Simulation summary

We ran HSE06-D3(BJ)//r2SCAN+rVV10 on the reaction O-[C5H15N2Si]* + MoO2Cl2 → O-MoOCl2(O[C5H15N2Si])* at a full inhibitor layer of tris(dimethylamino)(methyl)silane (bound by SiMe(NMe2)3 + H* → SiC5H15N2* + C2H7N; 1.4 per nm²) on amorphous SiO2 with 4.1 OH per nm² (1.45 nm² cell) (remark: not checked against measurements; a higher saddle may lie on the way; an unconfirmed saddle; one patch of a glass that a learned potential made; other bonds change too; the slab has a lower form) and found that its ΔE$_{TS}$ (vs. separated reactants) is -0.05 eV and its reaction barrier from the adsorbed state is 0.66 eV.
When LaScO$_3$ with the perovskite structure (unstressed Pnma phase) is calculated with r2SCAN+rVV10 (remark: not checked against measurements), the normalized projection of the VBM onto O atoms is 0.95, the fractional contribution of scandium to the conduction band edge is 0.58 and the fractional contribution of lanthanum to the conduction band edge is 0.38.
When electron-attachment-induced SiCl$_3$ loss from gas-phase Hf(SiCl$_3$)Cl$_3$ giving HfCl$_3$⁻ is calculated with ωB97M-V//ωB97X-D3(BJ) (remark: not checked against measurements), the E$_{th}$ (thermochemical, 0 K) is 1.47 eV.
We ran vdW-DF2 on Ru(EtCp)2 adsorbed on bare TiN(100) (molecular adsorption, coverage 0.86 nm⁻²) (remark: the same calculation in r2SCAN+rVV10 missed its lab check) and found that its energy of adsorption, negative when adsorption is favorable is -0.75 eV.
We ran r2SCAN+rVV10//rev-vdW-DF2 on the reaction Si2Cl6* → 2 SiCl3* on Si-terminated hexagonal MoSi2(10-11) (remark: not checked against measurements) and found that its reaction energy relative to isolated adsorbed species, without coadsorbate interactions is -0.82 eV.
We ran LAK on r2SCAN geometries on a Ga atom (bonded to 4 O at 1.79 to 1.87 Å) (the higher in coupling of 2 such) in In-Ga-Zn oxide (amorphous, 2:1:2 metal atomic ratio) (defect-free quenched configuration #4) (remark: such values missed their lab check; a learned potential made the glass) and found that its C_Q(⁷¹Ga) is -13.3 MHz.
When CH$_3$CH* → CH$_2$CH* + H* on Ni/Si-terminated NiSi(111) is calculated with rev-vdW-DF2, the length of the breaking C-H bond in the transition state is 1.47 angstrom, the absolute value of the transition-state imaginary frequency, frozen slab is 1175 cm^-1, the net adsorbate charge at the transition state from Bader analysis is -1.49 e and the ZPVE correction to the forward barrier height is -0.16 eV.
We ran HSE06 on wurtzite Al0.67Sc0.33N with Zn on 4.17% of the cation sites and Hf on 4.17% of the cation sites (stress-free, one quasi-random Al28Sc16Hf2Zn2N48 cell) (remark: the same calculation in r2SCAN+rVV10 missed its lab check) and found that its kt2 (electromechanical coupling) is 24.1 %.
When InGaZnO4 (R3m) with Ca on 6.25% of the Zn sites (7.7×10²⁰ cm⁻³) (crystal with Ga and Zn in separate layers, periodic array of neutral dopants, at the undoped r2SCAN lattice) is calculated with r2SCAN (remark: not checked against measurements), the mean normal strain (ε$_{xx}$ + ε$_{yy}$ + ε$_{zz}$)/3 on freeing the cell is 0.226 %, the relative change in lattice parameter c on relaxing the cell is 0.368 %, the strain normal to the c axis if the cell were allowed to relax is 0.155 %, the dopant-induced linear strain normalized to dopant density is 2.95 Å^3 and the calculated band gap change due to dopant-induced lattice strain alone is -0.030 eV.
When an O atom (neighbours Ga at 1.87 Å (which has 4 O), Ga at 1.89 Å (4 O), Ga at 2.14 Å (5 O); 2.82 Å from the defect) at an O vacancy (charge +1; the missing O was bonded to 3 Ga; nearest metals Ga at 1.7 Å, Ga at 2.0 Å, Ga at 2.3 Å, Ga at 3.1 Å and Ga at 3.6 Å) in glassy Ga$_2$O$_3$ is calculated with LAK on r2SCAN geometries (remark: not checked against measurements; a learned potential made the glass; this form is never the stable one in HSE06), the ¹⁷O isotropic hfcc is -72.1 MHz, the ¹⁷O hyperfine coupling A$_{xx}$ (smallest-magnitude principal value) is -60.7 MHz, the intermediate-magnitude principal value of the ¹⁷O hyperfine tensor is -61.6 MHz and the oxygen-17 principal hyperfine parameter A of largest magnitude is -94.0 MHz.
We ran LAK ΔSCF on r2SCAN geometries on an O atom (of a hydroxyl; neighbours In at 2.19 Å (which has 6 O), In at 2.19 Å (7 O), In at 2.40 Å (6 O); H at 0.971 Å; 0.97 Å from the defect) at interstitial H (charge -1; as a hydroxyl; nearest metals Ga at 2.4 Å, In at 2.4 Å, Zn at 2.6 Å, In at 2.8 Å and In at 3.1 Å) in In-Ga-Zn oxide (amorphous, 10:1:1 metal atomic ratio) (remark: a learned potential made the glass; metals trap two of the electrons, and in HSE06 such forms are almost never as stable as charge +1; includes a lasting rearrangement of the glass; without the cell's charged background, about 0.2 eV higher per unit of positive charge) and found that its ΔBE(O 1s) relative to the O mean in the defect-free film is 1.43 eV.
We ran harmonic transition-state theory on rev-vdW-DF2 on the elementary step NbCl$_3$* + * → NbCl$_2$* + Cl* on NbSi$_2$(10$\bar{1}$2) with Si termination (remark: this method missed its lab check on barriers; the surface itself rearranges) and found that its log10 of the forward rate constant in s⁻¹ at 200 °C is 8.0, its log10 of the forward rate constant in s⁻¹ at 300 °C is 8.9, its log10 of the forward rate constant in s⁻¹ at 400 °C is 9.5 and its log10 of the reverse rate coefficient in s⁻¹ per surface site at 300 °C, for unit coverages of the reacting species is 8.5.